crystal & space group & case & theory & remark & result \\
\hline
gaseous COS & - & name: carbonyl sulfide & ωB97M-V without VV10//ωB97X-D3(BJ) & not checked against measurements & mean static electronic polarizability 5.12 Å³ \\
wurtzite zinc monoxide & - & N_O–H_i, charge +1, spin 1/2, about Cs symmetry, nucleus: H with 1 N at 1.03 Å, part of the defect, 1.03 Å from the atom with the most spin & DFT-HSE06 & - & principal ¹H hyperfine value (smallest in size) 2.10 MHz; principal ¹H hyperfine value (middle in size) -50.8 MHz; principal ¹H hyperfine value (largest in size) -92.5 MHz \\
Au & Fm-3m & Ru migration by the vacancy mechanism, path: the lowest for long-range travel, on Au's site, paired with a vacancy of Au & DFT-PBEsol & a rival form or path lies close; this method missed its lab check & lowest principal value of the saddle's elastic dipole less the ground state's orientation average (positive if it expands the crystal) 2.3 eV; middle principal value of the saddle's elastic dipole less the ground state's orientation average (positive if it expands the crystal) 3.1 eV; highest principal value of the saddle's elastic dipole less the ground state's orientation average (positive if it expands the crystal) 9.5 eV \\
amorphous Al2O3 surface bearing 7.2 OH groups per nm² & - & bis(cyclopentadienyl)dimethylhafnium adsorbed, A = 1.11 nm², P = 10 Pa & transition-state theory on HSE06-D3(BJ)//r²SCAN+rVV10 & not checked against measurements; includes a surface proton's move; one patch of a glass that a learned potential made; the slab has a lower form & log10 of the equilibrium fractional coverage by the intact molecule, ignoring reactions (250 °C) -6.4 \\
Si-terminated C49-TiSi2(021) slab (cell edges a < c < b) with adsorbed SiF2 & - & - & rev-vdW-DF2 & - & zero-point energy change on adsorption 0.06 eV; net Bader charge on the adsorbate -0.11 e; work function change on adsorption (one adsorbate per 1.36 nm²) 0.21 eV; highest harmonic wavenumber of the adsorbate 838 cm-1 \\
*CH3CO + *O → *CH2CO + *OH on Ru(0001) & - & - & harmonic transition-state theory on RPBE//rev-vdW-DF2 & the barrier may be too low, as DFT didn't follow the whole path & log10 of the forward rate constant in s⁻¹ (200 °C, per site at unit coverages) -3.0; log10 of the forward rate constant in s⁻¹ (300 °C, per site at unit coverages) -0.4; log10 of the forward rate constant in s⁻¹ (400 °C, per site at unit coverages) 1.4; log10 of the backward rate constant in s⁻¹ (300 °C, per site at unit coverages) 6.5 \\
rutile (titanium(IV) oxide) & - & Ag_i & DFT-r2SCAN & the spin is unsure; a lower state may be missing & unpaired electrons (charge +3) 0.0 \\
OH-containing amorphous SiO2 (OH/Si molar ratio 1/6, cell composition Si36O75H6) & - & reaction Si-O + H2O → Si-OH + H-O of one molecule with one Si-O bond, one bond chosen for product stability, 1.62 Å long, coordination 4 O at the attacked Si and 2 Si at the leaving O, angle at that O 152° & PBE0-D3(BJ) on r²SCAN+rVV10 geometries & not checked against measurements; the glass is a bond-switching model & energy of the molecule beside the bond before it reacts (relative to the free gas and the empty glass) -0.72 eV \\
loss of Cl⁻ from ZrCl2Br2 on gas-phase electron attachment to leave neutral ZrClBr2 & - & - & CCSD(T)//ωB97X-D3(BJ) & not checked against measurements & thermochemical threshold energy at 0 K 1.35 eV \\
free pair of neutral zirconium and ruthenium atoms & - & lowest state found, referenced to the free atoms & scalar-relativistic ωB97M-V & not checked against measurements & interaction energy (0.7 Å apart) 858.8 eV; interaction energy (0.8 Å apart) 514.5 eV; interaction energy (0.9 Å apart) 302.8 eV; interaction energy (1 Å apart) 177.8 eV; interaction energy (1.1 Å apart) 104.4 eV; interaction energy (1.2 Å apart) 60.34 eV \\
gaseous SiF3(OSiMe3) & - & name: trifluoro(trimethylsiloxy)silane & ωB97X-D3(BJ) & - & Hirshfeld charge on the central Si atom 0.64 e; Hirshfeld charge on each F atom -0.19 e; Hirshfeld charge on the trimethylsiloxo ligand -0.08 e \\
hydrogen-passivated (2×1) reconstruction of the silicon (001) surface, outside the reaction site & - & reaction PH2* + H* → PH* + H2(g) (elimination from an adsorbed fragment; the group's H leaves with the other site's H, and its P atom bonds to that site) at neighbouring atoms of two dimers in one row (Si-PH2 and Si-H), surface cell area 2.36 nm² & rev-vdW-DF2//r²SCAN+rVV10 & not checked against measurements & reaction energy (to the separated products) 1.42 eV; reaction energy (to the adsorbed products, before desorption) 1.35 eV; desorption energy of the gaseous product 0.06 eV \\